Computed values

Formula & Case & Theory & Remark & Result \\
\hline
oxidation of the Si-Si bond in the Si(OH)3-Si(GeH3)3 cluster (a model for SiGe) by CH3C(O)OOH in aqueous medium & stepwise oxidation mechanism, 3 additional explicit waters, etchant concentration 1 mol/L & PBE0-D3(BJ)/SMD//B3LYP-D4 & this method missed its lab check & Gibbs free energy of the reactant complex relative to the separated reactants at 25 °C 5.7 kJ/mol; ΔG at 25 °C from the separated reactants to the first transition state (Si–O bond formation with hydrogen transfer) 72.2 kJ/mol; ΔG for forming the first intermediate, an adduct, from the separate reactants at 25 °C 55.5 kJ/mol; free energy of intermediate 2 (an adduct) with respect to the isolated reactants at 25 °C 45.1 kJ/mol; free energy of transition state 3 relative to the isolated reactants, Si-O bond forming while the Si-Si and O-O bonds break with H transfer, 25 °C 57.8 kJ/mol; free energy of the product complex with respect to the isolated reactants at 25 °C -486.6 kJ/mol \\
short-circuited TiN(111)/Hf0.5Zr0.5O2(001)/TiN(111) capacitor with a polar Pca2_1 film and Ti-terminated electrodes & film 8 cation planes thick, ordered alloy, rock-salt TiN strained in-plane to the film, abrupt one-domain model, polarization measured against cubic fluorite, W-for-metal substitution in the electrode's first plane at the top interface, polarization toward the top interface & RPBE on r2SCAN+rVV10 geometries & not checked against measurements & E_⊥ in the film (normal to the film plane, negative if opposing P) 3.4 MV/cm \\
freestanding (011)-oriented Hf0.5Zr0.5O2 thin film 6 cation layers thick, cut from the ferroelectric orthorhombic Pca2_1 phase & polar axis along c, alternating Hf and Zr planes, 1 OH⁻ adsorbed on the positive surface and 1 H⁺ on the negative surface per 37 Å² cell & r2SCAN+rVV10 & not checked against measurements; the bare film is only metastable & adsorption energy ΔE_ads of H2O on the bare slab, normalized per pair of surface charges added (negative if stabilizing) -3.248 eV \\
hafnon (hafnium silicate) & (N_O + N_O) complex, charge +1, spin 1/2, about C1 symmetry, nucleus: Hf with 7 O at 2.09 to 2.28 Å and 1 N at 2.39 Å, 3.27 Å from the atom with the most spin & HSE06 hybrid DFT & a lower, rearranged state exists; the isotropic part lacks core polarization & ¹⁷⁷Hf Fermi contact hyperfine interaction 42.6 MHz; dipolar ¹⁷⁷Hf hyperfine coupling constant T (A∥ = a_iso + 2T) 5.19 MHz \\